DFT results

r2SCAN on HSE06 geometries gives the (C_{O}–Nb_{Hf}) defect complex in monoclinic hafnium oxide (P2_1/c) (charge +2, spin 1/2, on the O site with 3 Hf at a mean 2.08 Å, about C1 symmetry, nucleus: C with 1 O at 1.40 Å, 1 Nb at 2.02 Å and 1 Hf at 2.30 Å, part of the defect and with the most spin) (remark: in a test radical the isotropic part was over 25% off the all-electron value) a ¹³C isotropic hyperfine parameter a_iso of 145 MHz and an axial component b of the carbon-13 hyperfine tensor (A∥ = a + 2b) of 60.3 MHz.
r2SCAN+rVV10 predicts that the reaction Si-O + NH3 → Si-NH2 + H-O of one molecule with one Si-O bond in amorphous SiO2 (densified) (one representative site, d(Si–O) = 1.62 Å, ∠Si–O–Si = 137°, attacked Si bound to 4 O, leaving O to 2 Si) (remark: not checked against measurements; the glass is a bond-switching model; other bonds change too) has an energy of the pre-reaction complex relative to the gas-phase molecule and the bare glass of -0.04 eV.